First-principles data

Within RPBE//r2SCAN+rVV10, a neutral N atom on As's site in AlAs(110) clean surface (1.36 nm² supercell) (remark: r2SCAN+rVV10 missed its lab check) is found to have a segregation energy from the sixth atomic layer to the top atomic layer (negative if favourable) of -0.36 eV, a segregation energy from the sixth atomic layer to the second atomic layer (negative if favourable) of -0.37 eV, a segregation energy from the sixth atomic layer to the third atomic layer (negative if favourable) of 0.11 eV and a segregation energy from the sixth atomic layer to the fourth atomic layer (negative if favourable) of -0.05 eV.
A neutral Sb atom on As's site in GaAs (110) (clean surface, in-plane strain +3.0%) (1.44 nm² supercell) was studied in ωB97M-V//r2SCAN+rVV10 (remark: r2SCAN+rVV10 missed its lab check), where its segregation energy from the sixth atomic layer to the top atomic layer (negative if favourable) equals -0.24 eV, its segregation energy from the sixth atomic layer to the second atomic layer (negative if favourable) equals -0.01 eV, its segregation energy from the sixth atomic layer to the third atomic layer (negative if favourable) equals -0.05 eV and its segregation energy from the sixth atomic layer to the fourth atomic layer (negative if favourable) equals -0.02 eV.
A neutral Y atom on Al's site in AlN(10-10) clean surface (1.23 nm² supercell) was studied in r2SCAN+rVV10 (remark: this method missed its lab check), where its segregation energy from the sixth atomic layer to the top atomic layer (negative if favourable) equals -2.38 eV, its segregation energy from the sixth atomic layer to the second atomic layer (negative if favourable) equals -0.39 eV and its segregation energy from the sixth atomic layer to the fourth atomic layer (negative if favourable) equals -0.09 eV.